Computed values

| Formula | Symmetry | Case | Theory | Result |
|---|---|---|---|---|
| orthorhombic Zr2Ge3 | Pmmn | - | r²SCAN | cell volume per atom 18.5 Å3/atom |
| monoclinic RhAs4 | C2/c | - | r2SCAN+rVV10 | enthalpy of formation -0.26 eV atom⁻¹ |
| monoclinic BaTiP2 | C2/c | - | r²SCAN | cell volume per atom 27.9 Å3/atom |
| orthorhombic Co2Ni4Si3 | Pnma | - | r2SCAN, at 300 K with vibrations | r2SCAN volume at 300 K including vibrational effects 10.75 Å3/atom |
| LuNiO2 | I41/amd | double counting: following, bands: pbesol, kelvin: 600 | PBEsol+DMFT at 600 K, paramagnetic | paramagnetic DFT+DMFT gap 2.3 eV; largest long-lived local moment of the paramagnet along a single axis from dynamical mean-field theory 0.95 Bohr magnetons; maximum instantaneous local moment along a single axis (DMFT) 1.04 Bohr magnetons |
| orthorhombic Ta5N3 | Pca21 | - | r²SCAN | net spin moment 0.00 μB/atom |
| NiScSe | P-3m1 | - | r2SCAN+rVV10 | enthalpy of formation -0.94 eV atom⁻¹ |
| tetragonal ScCo4Be8 | I4/mmm | - | r²SCAN | maximum local magnetic moment 1.34 Bohr magnetons; spontaneous magnetization 0.00 T; Fermi-level spin polarization magnitude 0.00 %; min(E_non-FM) − EFM -53 meV per magnetic atom |